vdW-DF3-opt1 predicts that a (010)-oriented surface of BeZn3SeTe3 [Cm, No. 8] (10.3 Å slab) has a VBM depth below vacuum of 5.47 eV.